Computed values

| Formula | Space group | Case | Functional | Result | expt. |
|---|---|---|---|---|---|
| CNbV | R3m, #160 | - | DFT (LDA) | near-Fermi-level density of states (DOS, window half-width ≈ 0.2 eV) 0.867 states/eV per atom; mean Fermi velocity ⟨vF⟩ 2.645 10⁵ m/s | - |
| GeSi2W6 | P-62m, #189 | - | HSEsol | near-Fermi-level density of states (DOS, window half-width ≈ 0.2 eV) 0.354 states/eV per atom | - |
| PtCuAl2 | P-6m2 | - | DFT (PBEsol) | near-Fermi-level density of states (DOS, window half-width ≈ 0.2 eV) 0.335 states/eV per atom; modulus of rigidity (Hill average) 51.88 GPa; Hill Young's modulus EH 139.4 GPa; elastic stiffness coefficient c11 190.3 GPa; elastic stiffness coefficient c12 114.2 GPa; elastic stiffness coefficient c13 115.3 GPa | - |
| LaMg | P4/nmm, #129 | - | WC | near-Fermi-level density of states (DOS, window half-width ≈ 0.2 eV) 1.177 states/eV per atom | - |
| BaNiSn3 | I4mm | -2% biaxial strain in the (001) plane | DFT (r2SCAN) | near-Fermi-level density of states (DOS, window half-width ≈ 0.2 eV) 0.331 states/eV per atom; E(ε) − E(0) 8.292 meV/atom; mean biaxial stress (tension positive) -2.671 GPa | - |
| InMg5 | R32, #155 | - | DFT (PBEsol) | near-Fermi-level density of states (DOS, window half-width ≈ 0.2 eV) 0.432 states/eV per atom; directionally averaged bare plasma frequency 6.578 eV; bare in-plane plasma frequency ωp,ab 6.246 eV; ħω_p,c 7.197 eV; ⟨ρλ⟩ (orientational average) 11.54 10⁻¹⁶ Ω m²; resistivity–mean free path product in the basal plane 12.60 10⁻¹⁶ Ω m² | - |
| CuAl2-type NiTa2 | - | (001) in-plane biaxial strain of +3%, no out-of-plane cell relaxation | r2SCAN+SOC | near-Fermi-level density of states (DOS, window half-width ≈ 0.2 eV) 0.881 states/eV per atom; E(ε) − E(0) 44.49 meV/atom; mean biaxial stress (tension positive) 14.37 GPa | - |
| A15 Fe | Pm-3n | +2.4% biaxial strain in the (001) plane | mTASK | near-Fermi-level density of states (DOS, window half-width ≈ 0.2 eV) 0.656 states/eV per atom; spin polarisation near the Fermi level -62.50 %; largest atomic spin magnetic moment 2.982 μ_B | unstrained Fe (fcc, Fm-3m): ordered moment = 0.7 μB (for Fe, metastable fcc phase) |
| WNi3 | Pm-3n | - | LAK | near-Fermi-level density of states (DOS, window half-width ≈ 0.2 eV) 0.242 states/eV per atom | - |
| CSi3 | Imm2, #44 | - | GFN1-xTB (tight binding) | near-Fermi-level density of states (DOS, window half-width ≈ 0.2 eV) 0.240 states/eV per atom | - |
| MoNi2Ru2 | I4mm, #107 | - | DFT (r2SCAN) | near-Fermi-level density of states (DOS, window half-width ≈ 0.2 eV) 1.143 states/eV per atom | - |
| CaPtGe | Imm2 | at 3 GPa | hybrid DFT (HSE06) | near-Fermi-level density of states (DOS, window half-width ≈ 0.2 eV) 0.298 states/eV per atom | - |